Computed values

* ThPtP (space group No. 109): PBEsol mean atomic volume 19.9 Å^3/atom